α-AlF3(01-12), six-coordinated site, reaction Al* + 3 F* + 2 CO(g) → Al vacancy + AlF3(CO)2(g) at a top Al atom (originally bonded to 6 F), 1.92 nm² cell; HSE06-D3(BJ)//r2SCAN+rVV10 (remark: not checked against measurements); energy of the overall reaction per atom removed 4.23 eV